{"formula": "titanium disilicide (TiSi2)", "sg": "Fddd", "case": "freestanding 0.62-nm-thick (010)-oriented thin film, cell setting a shortest and c longest, 9 layers thick, Si termination top and bottom with the cut 0.72 Å above the next Ti layer, ordered adsorbed O at 4.9 nm⁻² on the top side only, 300 K, current flowing along [100], decomposed by projecting onto atomic spheres", "xc": "r2SCAN", "remark": "very sensitive to the Fermi level", "share of the ballistic conductance (layer 6 from the top, Si) [%]": 3.2, "share of the ballistic conductance (layer 7 from the top, Si) [%]": 4.3, "share of the ballistic conductance (layer 8 from the top, Ti) [%]": 45.0, "share of the ballistic conductance (layer 9 from the top, Si) [%]": 5.6}